{"compound": "FeIr2Rh", "space_group": "Pmm2", "system": "(110) surface, 8.7 Å film", "method": "HSE06", "remark": "not the ground state", "density of states within about 0.2 eV of the Fermi level [states/eV per atom]": 0.638, "spin polarisation near the Fermi level [%]": -6.78, "largest spin moment on one atom [μB]": 3.642}
{"compound": "Ca₃Au₂AgIn₃ intermetallic", "space_group": "P6̄2m", "system": "(101̄0) facet, 13.7 Å film", "method": "PBEsol", "work function [eV]": 3.2}
{"compound": "In₃AlAs₂Sb₂", "space_group": "P1", "system": "Sb_In (q = 0) defect (site 2 of 3), 32-atom cell, from the pure elements", "method": "rev-vdW-DF2", "remark": "doubtful: it includes the strain energy of another functional's geometry", "formation energy [eV]": 1.4}
{"compound": "strontium molybdenum vanadium oxide Sr₄MoVO₈", "space_group": "Cmmm", "method": "r²SCAN", "density of states within about 0.4 eV of the Fermi level [states/eV per atom]": 0.226, "spin polarisation near the Fermi level [%]": 83.82, "largest spin moment on one atom [μB]": 1.251}
{"compound": "rhombohedral nickel carbide", "system": "Si_C defect, 1 in 8", "method": "AM05", "density of states within about 0.4 eV of the Fermi level [states/eV per atom]": 0.633}
{"compound": "Ti₃SiO₈", "space_group": "Cm", "system": "Tiᵢ (q = 0) defect, 36-atom cell, from the pure elements", "method": "MACE-MPA-0 (machine-learned potential)", "formation energy [eV]": -0.5}
{"compound": "YRh₂Sn intermetallic", "space_group": "P4/mmm", "system": "V_Sn (q = 0) defect, 32-atom cell", "method": "HSE06", "density of states within about 0.4 eV of the Fermi level [states/eV per atom]": 0.303}
{"compound": "In₂PBi", "space_group": "I4̄2d", "system": "(110) facet, 6.7 Å film", "method": "HSE06", "theoretical band gap [eV]": 0.7}
{"compound": "InNbO4", "space_group": "P2/c", "method": "HSE06", "formation energy [eV/atom]": -2.4}
{"compound": "2H-WTe2", "space_group": "P63/mmc", "system": "Cl substituting for Te, 1 in 16", "method": "PBEsol", "theoretical widest gap near the Fermi level [eV]": 0.240, "theoretical gap between filled and empty levels [eV]": 0.000, "lab value": "WTe2 (1T', 6-layer polytype): band gap 0.06 eV (quantum spin Hall monolayer on bilayer graphene/6H-SiC, scanning tunneling spectroscopy)"}
{"compound": "Y₃Ag₈ intermetallic", "space_group": "C2/m", "system": "(110) facet, 7.6 Å film", "method": "PBEsol", "remark": "doubtful: the cells may differ in a second way, such as a distortion that only some of them made, so their differences needn't come from the stated change", "surface energy [J/m2]": 1.0}
{"compound": "Co₂Al₅ intermetallic", "space_group": "P6₃/mmc", "system": "Ru_Al defect (next to 6 Al and 6 Co), 1 in 20", "method": "r2SCAN+rVV10", "substitution energy [eV]": 1.1}
{"compound": "Ba2LaRhO6", "space_group": "Fm-3m", "method": "r2SCAN+D3(BJ)", "remark": "doubtful: it includes the strain energy of another functional's geometry", "formation energy [eV/atom]": -2.5}
{"compound": "calcium tungsten oxide (CaWO₄)", "space_group": "C2/c", "method": "DD-r2SCANH", "theoretical widest gap near the Fermi level [eV]": 6.703, "theoretical gap between filled and empty levels [eV]": 6.703}
{"compound": "indium tin selenide In₂SnSe", "space_group": "I4̄2d", "system": "(110) facet, 4.5 Å film", "method": "HSE06", "ionization potential [eV]": 5.1}
{"compound": "Sn₇Ge₇Si₂", "space_group": "P3m1", "system": "Ga_Ge defect (site 3 of 7), 1 in 21", "method": "r2SCAN+rVV10", "substitution energy [eV]": 0.1}
{"compound": "Fe2GeO5", "space_group": "Cmcm", "system": "(001) surface, 14.2 Å film", "method": "r²SCAN", "electron affinity [eV]": 6.4}
{"compound": "germanium monoselenide (GeSe)", "space_group": "C2/m", "method": "rVV10", "lattice constant a [Å]": 6.686, "lattice constant b [Å]": 3.864, "lattice constant c [Å]": 8.126, "density [g/cm³]": 4.991, "mean distance to the nearest neighbour [Å]": 2.609, "mean distance from Ge to its 3 nearest neighbours [Å]": 2.610, "lab value": "GeSe (orthorhombic, Pnma): density 5.6 g/cm³ (298 K)"}
{"compound": "Sc₃PdPt₂Sn₃ intermetallic", "space_group": "P6̄2m", "method": "r²SCAN", "remark": "doubtful: the cell and its end members may not have kept one structure", "energy of mixing from ScPtSn and ScPdSn in the P-62m structure [meV/atom]": -5.926}
{"compound": "LaCuS2", "space_group": "P21/c", "system": "I substituting for S (3-fold site), 1 in 16", "method": "r²SCAN", "lattice constant a [Å]": 6.533, "lattice constant b [Å]": 7.444, "lattice constant c [Å]": 7.126, "change in volume per atom [%]": 3.635}
{"compound": "KUO3", "space_group": "Pm-3m", "method": "HISS", "remark": "doubtful", "theoretical widest gap near the Fermi level [eV]": 5.071}
{"compound": "Sc2Te3", "space_group": "C2/c", "system": "(010) surface, 12.2 Å film", "method": "SevenNet-l3i5 (machine-learned potential)", "surface energy [J/m2]": 0.3}
{"compound": "MgScGa intermetallic", "space_group": "Pnma", "method": "TM", "density of states within about 0.4 eV of the Fermi level [states/eV per atom]": 0.585}
{"compound": "rubidium potassium calcium hydride RbKCaH₄", "space_group": "I4mm", "system": "V_Ca (q = 0) defect, 35-atom cell, from the pure elements", "method": "WC", "remark": "doubtful: it includes the strain energy of another functional's geometry", "formation energy [eV]": 6.8}
{"compound": "yttrium indium titanium sulfide Y₃In₃TiS₈", "space_group": "R3̄m", "method": "HSE06", "theoretical widest gap near the Fermi level [eV]": 0.459, "theoretical gap between filled and empty levels [eV]": 0.459}
{"compound": "Y₂PdGa intermetallic", "space_group": "Fm3̄m", "system": "(110) facet, 12.4 Å film", "method": "HSE06", "theoretical band gap [eV]": 0.0}
{"compound": "Au₄LiPd₂ intermetallic", "space_group": "Immm", "method": "PBEsol", "bulk modulus [GPa]": 152}
{"compound": "TaNb₃Mo₄ intermetallic", "space_group": "P2/m", "method": "PBEsol", "density of states within about 0.4 eV of the Fermi level [states/eV per atom]": 0.717, "shear modulus (Hill average) [GPa]": 83.61, "Young's modulus (Hill average) [GPa]": 224.2, "Poisson's ratio (Hill average)": 0.341, "longitudinal speed of sound in a polycrystal [km/s]": 5.678, "transverse speed of sound in a polycrystal [km/s]": 2.789}
{"compound": "BaCaSn intermetallic", "space_group": "Pnma", "system": "(010) facet, 10.5 Å film", "method": "HSE06", "theoretical band gap [eV]": 0.7}
{"compound": "hafnium niobium tin sulfide HfNbSn₂S₈", "system": "V_S (q = 0) defect (site 5 of 8) in a sheet, 36-atom cell, from the pure elements", "method": "HSE06", "remark": "doubtful: it includes the strain energy of another functional's geometry", "formation energy [eV]": 1.9}
{"compound": "zirconium titanium oxide Zr₂TiO₆", "space_group": "P4₂/mnm", "system": "(100) facet, 9.5 Å film", "method": "LDA", "remark": "doubtful: it includes the strain energy of another functional's geometry", "surface energy [J/m2]": 1.3}
{"compound": "AgAlTeSe", "space_group": "I2₁2₁2₁", "method": "B1WC", "volume [Å³/atom]": 27}